Simulation summary

With DFT (r2SCAN), we obtain for monoclinic Mg2ZrNb3N6 [C2/m] a luminous transmittance of a 10 nm thick film of 45 %. With r2SCAN with spin–orbit coupling, we obtain for tetragonal RhPd4Pt4 [I4/mmm] an orbital moment of Rh for c-axis magnetisation of 0.081 Bohr magnetons, an orbital moment of Pd for c-axis magnetisation of 0.012 Bohr magnetons, an orbital moment of Pt for c-axis magnetisation of 0.150 Bohr magnetons, an orbital moment per Rh atom (M ∥ a) of -0.001 Bohr magnetons, an orbital moment per Pd atom (M ∥ a) of 0.017 Bohr magnetons and an orbital moment per Pt atom (M ∥ a) of 0.153 Bohr magnetons. Calculations on hexagonal Sc5AlSn3 [P63/mcm] with DFT (r2SCAN) yield a bulk modulus B of 77 GPa. Calculations on n-type carriers in double perovskite La2MgSnO6 with HSE06 with spin–orbit coupling yield a maximum power factor divided by relaxation time at 600 K of 13 ×10¹⁰ W/(m K² s) and a maximum power factor divided by relaxation time at 900 K of 20 ×10¹⁰ W/(m K² s).